DFT results

rev-vdW-DF2 gives a neutral S-on-Sn antisite defect (S_{Sn}) (site 2 of 2) in TiSnS4 (P3m1) (36-atom cell, from the pure elements) a ΔE_f of 2.3 eV. PET-OMat-S (machine-learned potential) gives a neutral Ti-on-Zn antisite defect (Ti_{Zn}) (next to 4 Ni and 8 Zn) in Ti2NiZn5 (I4/mmm) (32-atom cell, from the pure elements) a ΔE_f of 0.0 eV. MACE-MPA-0 (machine-learned potential) predicts that a neutral vacancy on the Te sublattice (V_{Te}) (site 1 of 2) in Ag2SnSiTe4 (Fmm2) (32-atom cell, from the pure elements) has a ΔE_f of 1.3 eV. hybrid DFT (HSE06) gives a neutral Mg vacancy (8-fold site) in Mg3La4Zn (P4/mmm) (32-atom cell, from the pure elements) (remark: doubtful: it includes the strain energy of another functional's geometry) a ΔE_f of 1.4 eV.